Computed values

At the ωB97X-D3(BJ) level, the reactant complex of the gas-phase protolysis VCl4 + (CH3)3CNH2 → V((CH3)3CNH)Cl3 + HCl (doublet) shows a S − S(separated reactants) at 298 K and 1 bar of -166.3 J/(mol K), a Hirshfeld charge of the first reactant fragment of -0.23 e and a net spin population on the first reactant fragment of 1.00.
According to TASK on r2SCAN+rVV10 geometries, a polar Pca2_1 ZrO₂(001) slab between the (110) faces of two tungsten electrodes shorted together (8 cation planes thick, bcc W strained to fit the film, abrupt single-domain model, polarization counted from cubic fluorite, with 1 O added for each outermost cation at its top interface, polarized away from the top interface) (remark: not checked against measurements) has a change in electron barrier height at the top interface relative to the stoichiometric interface of 0.44 eV.
At the G0W0@ωB97X-D3(BJ)//ωB97X-D3(BJ) level, gaseous SbCl2(OtBu) (name: (tert-butoxo)dichloroantimony) (remark: not checked against measurements) shows an ionisation energy of occupied level 14, counted from the highest, degenerate levels grouped of 17.4 eV, an ionisation energy of occupied level 15, counted from the highest, degenerate levels grouped of 19.5 eV, an ionisation energy of occupied level 16, counted from the highest, degenerate levels grouped of 22.6 eV, an ionisation energy of occupied level 17, counted from the highest, degenerate levels grouped of 24.5 eV, an ionisation energy of occupied level 18, counted from the highest, degenerate levels grouped of 25.1 eV and an ionisation energy of occupied level 19, counted from the highest, degenerate levels grouped of 25.3 eV.
At the r2SCAN molecular dynamics level, the recoil ejection of MoO4 from the surface of monolayer of MoS2, then modified (S replaced by 2 O: 11.5 per nm²) (kick along the outward normal to the group MoO4 as a whole with ligands that it shared with its neighbours, which has 2 Mo-O and 3 O-Mo bonds to the surface and whose Mo lies 1.85 Å below the highest atom, 1.40 nm² cell at 0 K, one trajectory after a recoil of 24.06 eV, the departing fragment being the kicked atoms with any ligands that hung on them, less any that have broken away) shows a peak force opposing the fragment's departure of 7.08 eV/Å and a vertical rise of the escaping fragment at the force maximum of 0.78 angstrom.
According to PBEsol on HSE06 geometries, the fluorine-silicon pair (F(O)–Si(Zr)) in baddeleyite (ZrO₂) (q = 0, S = 1/2, 4-fold coordinated O site with a mean Zr–O distance of 2.21 Å, approximate C1 symmetry) (remark: this charge is never the stable one) has a total fluorine spin population of 0.05 electrons, a total oxygen spin population of 0.31 electrons, a total silicon spin population of 0.56 electrons and a total zirconium spin population of 0.07 electrons.
According to PBEsol, Ag3 cluster adsorbed on clean RuAl(110) (lowest-energy 3D or upright configuration) has a shortest Ag-Ag internuclear distance in the cluster of 2.64 angstrom, a d_min(Ru_surf) of 2.65 angstrom, a Q_Bader of the cluster of -0.21 e, a Σm_Hirshfeld over the cluster atoms (spin only) of 0.0 μ_B and a cluster–substrate binding energy excluding the relaxation of the detached cluster (positive = bound) of 4.68 eV.
At the ωB97M-V//ωB97X-D3(BJ) level, gaseous Mo(HCOO)I3 shows a ground-state multiplicity of 3.
According to r²SCAN, vacancy-mediated migration of iron in MoSi₂ (space group #139) (occupying the Mo lattice site, associated with a missing Mo atom) (remark: not checked against measurements; may not be converged with the cell's size) has an E_b(solute–vacancy), with E_b > 0 for attraction of 0.11 eV.
According to HSE06, a regular As-As bond with added NH near the interface of Al2O3 on As-terminated GaAs(001) (1.0 Å into the GaAs from interface 1, the upper As-terminated (001) face of GaAs against Al2O3) (remark: one site in one model; a lower structure may be missing; the passivant doesn't stay bonded at the defect; includes a wider rearrangement of the stack; this method missed its lab check) has an E(-1/-2) − E_V, with E_V of GaAs of 0.24 eV.
According to r²SCAN, a Ga atom (bonded to 4 O; to 5 O without the defect; 3.79 Å from the defect) at an O vacancy holding one H (charge -1; as H on metal; the missing O was bonded to 1 In, 1 Ga and 2 Zn; nearest metals Zn at 1.8 Å, Zn at 1.9 Å, Ga at 2.1 Å, In at 2.4 Å and In at 3.4 Å) in amorphous In-Ga-Zn-O (In:Ga:Zn = 2:3:1) (remark: not checked against measurements; a learned potential made the glass; metals trap two of the electrons, and in HSE06 such forms are almost never as stable as charge +1; without the cell's charged background, about 0.2 eV higher per unit of positive charge; with the core hole its sign may differ) has a Ga 1s BE shift (initial state only) vs. mean Ga BE of the defect-free film of -0.10 eV and a ΔE_B(Ga 1s, initial state) with respect to the same site in the defect-free cell of -0.13 eV.
At the HSE06 level, (Y, V)-codoped t-Hf₀.₅Zr₀.₅O₂ (P42/nmc) with dopants on 9.38% and 9.38% of cation sites, respectively (unstressed, disorder represented by a single Hf₁₃Zr₁₃Y₃V₃O₆₄ quasirandom cell) (remark: not checked against measurements; the tetragonal cell is distorted, and is tetragonal only on average) shows a calculated band gap (counting any defect levels) of 3.89 eV.
According to r2SCAN+rVV10//rev-vdW-DF2, CH₃CH₂OH* → CH₃CHOH* + H* on Cp-precovered Rh(111) (1.9 Cp/nm²) (cell cross-section 1.57 nm^2) (remark: the same calculation in rev-vdW-DF2 missed its lab check on clean surfaces' barriers; any barrier to entering the layer is left out; the slab's lower magnetic state isn't used) has an E_TS relative to the gas-phase reactant of -0.15 eV.
At the HSE06 on r2SCAN+rVV10 geometries level, an α-In₂Se₃-type monolayer of AlInSeTe₂ with Te-Al-Se-In-Te stacking from the bottom (top-tetrahedral reversed form strained to the lattice of the bottom-tetrahedral polar form) (remark: not checked against measurements) shows an energy relative to the polar form of 219.80 meV per 5-atom cell and an electrostatic potential difference (top vacuum minus bottom vacuum) of 1.356 V.
At the HSE06 on r2SCAN geometries level, InAs (F-43m) with Hg on 6.25% of the In sites (1.1×10²¹ cm⁻³) (periodic array of neutral dopants, at the undoped r2SCAN+rVV10 lattice, no spin-orbit coupling) (remark: this method missed its lab check) shows a Moss–Burstein shift from rigid-band doping of the pure host to the same hole concentration of 0.592 eV, a Drude effective mass for an equal density of holes in the rigid bands of the undoped host of 0.477 m0 and an unscreened plasma frequency ħω_p (rigid-band model of the undoped host, same hole density) of 1.79 eV.
According to r2SCAN+rVV10, bare Mo(211) following nitrogen adsorption, 4.1 × 10¹⁴ cm⁻² N added (0.97 nm^2 surface supercell) (remark: a rebuilt layer, which a real surface needn't reach; r2SCAN+rVV10's magnetism here may be an artefact) has a mean Bader charge of added N bonded to 4 Mo of -1.39 e and a mean N-Mo bond length for added N bonded to 4 Mo of 2.066 angstrom.
At the r²SCAN level, an In atom (bonded to 6 O at 2.11 to 2.28 Å) in non-crystalline In-Ga oxide of metal composition In:Ga = 3:1 (quenched structure 5, no defects) (remark: such values missed their lab check, which had only other elements; a learned potential made the glass; the sign means little, as η is near 1) shows a ¹¹⁵In quadrupolar coupling constant C_Q of -180 MHz and a quadrupole asymmetry parameter η of 0.94.
According to r2SCAN+rVV10//rev-vdW-DF2, the reaction Cu(hfac)(cod)* → Cu(cyclo[CH2CH2CHCHCH2CHCHCH])(hfac)* + H* on Al-terminated θ-CuAl2(001) precovered with 3.8 CH3 per nm² (1.83 nm² cell, cod: 1,5-cyclooctadiene, hfac: hexafluoroacetylacetonate) (remark: the same calculation in rev-vdW-DF2 missed its lab check on clean surfaces' barriers; the surface itself rearranges; a bond is so stretched that an adsorbate may be little more than its pieces; an adsorbed state may be short-lived; it may split as it lands; the search may have missed a lower arrangement of the layer) has a forward activation barrier from the adsorbed reactant of 2.06 eV.
According to PBE0-D3(BJ)//ωB97X-D3(BJ), the gas-phase oxidative addition WCp2 + HBr → WHCp2Br (remark: the same calculation in ωB97M-V missed its lab check on activation energies; strong spin-orbit coupling is left out) has a ΔH‡ (298 K, singlet path, vs. separated reactants) of 13.9 kJ/mol.
At the HSE06 ΔSCF on r2SCAN+rVV10 geometries level, an F atom (bonded to Al of the surface; the lower in binding energy of 2 such; one of 2 alike) of reacted hexafluorobutadiene (split into 3 × F (on Al) and C4F3 (on Al and N)) on bare AlN(10-10) (coverage 1.08 per nm²) (remark: its lab check passed, but had no case like this; other products may be lower) shows a BE(F 1s) relative to E_vac of the surface prior to adsorption (single-line experimental calibration) of 688.69 eV.
According to PBE0-D3(BJ)/SMD//B3LYP-D4 with 12 explicit outer waters, the aqueous equilibrium [Ta(HPO4)(OH)4(H2O)]⁻ + H3PO4 ⇌ [Ta(HPO4)(H2PO4)(OH)3]⁻ + 2 H2O (ligand, in any protonation state: phosphate) (remark: not checked against measurements, and ωB97M-V/SMD's mean absolute error on binding constants is 2.5 log units) has a decadic logarithm of K_eq at 25 °C of 4.6.
According to RPBE on rescaled r2SCAN geometries, interstitial C paired with Cu substituting for Ru in Ru (space group #194) (supercell of 96 sites, pair distance 4.48 Å, 1 shared host neighbour, C with 6 neighbouring Ru) (remark: not checked against measurements) has a pair binding energy (positive when binding is favorable) of 0.043 eV.
At the G0W0@ωB97X-D3(BJ)//ωB97X-D3(BJ) level, gaseous Mo(NtBu)H (name: (tert-butylimido)hydridomolybdenum) (remark: not checked against measurements) shows an ionisation energy of occupied level 7, counted from the highest, degenerate levels grouped of 10.2 eV, an ionisation energy of occupied level 8, counted from the highest, degenerate levels grouped of 10.4 eV, an ionisation energy of occupied level 9, counted from the highest, degenerate levels grouped of 10.8 eV, an ionisation energy of occupied level 10, counted from the highest, degenerate levels grouped of 12.4 eV, an ionisation energy of occupied level 11, counted from the highest, degenerate levels grouped of 12.7 eV and an ionisation energy of occupied level 12, counted from the highest, degenerate levels grouped of 13.2 eV.
At the PBEsol ΔSCF on r2SCAN+rVV10 geometries level, an O atom (in C2H8NOSn; bonded to H and Sn) of the adsorbed product of the step (O)2Sn(NMe2)2* + H2O → (O)2Sn(NMe2)(OH)* + HNMe2 (earlier: Sn(NMe2)4 binds at O-H and loses NMe2 as HNMe2, then the grafted group loses NMe2 as HNMe2 to another O-H) on hydroxylated rutile SnO2(110), with 4.7 terminal OH and 4.7 bridging OH per nm² (coverage 0.78 per nm²) (remark: not checked against measurements; one NMe2 had taken a further hydrogen beforehand, which the equation doesn't show; the product may have lower forms) shows a ΔBE(O 1s) vs. gas-phase H₂O (reference O bonded to 2 H) of -2.94 eV.
At the DD-PBE0 on HSE06 geometries level, a vanadium-for-titanium substitution in rutile TiO₂ (space group #136) (charge -1, spin 1, about D2h symmetry, nucleus: Ti with 6 O at 1.89 to 2.00 Å, 2.92 Å from the atom with the most spin, mean of 2 alike) shows a ∫(ρ↑ − ρ↓) dV over the atom's Voronoi cell of 0.023 electrons.